| crystal | space group | case | method | remark | substitution energy [eV] |
|---|---|---|---|---|---|
| platinum(II) sulfide (PtS) | P4₂/mmc | N atom occupying a S lattice site (N_S), substituted fraction x = 1/16 | GGA-PBEsol | - | 2.90 |
| indium aluminum sulfide (InAlS₃) | R32 | Zn atom occupying an Al lattice site (Zn_Al), substituted fraction x = 1/6 | RPBE | - | 2.04 |
| TlGaSSe | P3m1 | Sb atom occupying a Se lattice site (Sb_Se) (next to 3 Ga), substituted fraction x = 1/8 | MACE-MPA-0+D3(BJ) (machine-learned potential) | - | 1.44 |
| Ru4GeSi3 | R3 | In substituting for Ge, 1 in 4 | LDA | doubtful: it includes the strain energy of another functional's geometry | 1.54 |
| Sr₂H₂ClBr | P4mm | S atom occupying a Cl lattice site (S_Cl), substituted fraction x = 1/4 | GGA-PBEsol | - | 2.78 |
| Ga3Al2P3As2 | Cm | S substituting for As (next to 3 Al and 1 Ga), 1 in 6 | GGA-PBE | - | 0.26 |
| zirconium tin selenide (ZrSnSe₄) | P2/m | Nb atom occupying a Sn lattice site (Nb_Sn), substituted fraction x = 1/4 | r²SCAN | doubtful: it includes the strain energy of another functional's geometry | -1.81 |
| molybdenum mononitride (MoN) | P6₃/mmc | Sn atom occupying a Mo lattice site (Sn_Mo) (site 1 of 2), substituted fraction x = 1/16 | PET-OMAD-S (machine-learned potential) | - | 3.85 |